Simulation summary

Q: What does r2SCAN+rVV10 give for S-covered Al(100) at a coverage of 12.6 S atoms/nm², starting from the clean surface (lateral cell area of 1.27 nm²) (remark: a rebuilt layer, which a real surface needn't reach; from a provisional projection)?
A: The pre-modification mean ICOHP of intact back bonds to Al for lifted surface Al coordinated by 4 added S is -2.58 eV and the avg. ICOHP, intact back bonds to Al (modified surface, lifted surface Al bonded to 4 added S) is -0.66 eV.